Computed values

Compound & Case & Method & Remark & Bond length averaged over the stretching bonds [angstrom] \\
\hline
amorphous SiO2 with 4.1 OH per nm² & band of the O-H stretch of hydrogen-bonded OH bonded to Si (the higher in wavenumber of 2 such; one mode per cell) at the reacting site before the step O-H* + O-MoCl4* → (O)2MoCl3* + HCl (earlier: MoCl5 binds at O-H and loses Cl as HCl), 1.5 nm² cell & rev-vdW-DF2 & one small patch, and a learned potential made the glass & 0.980 \\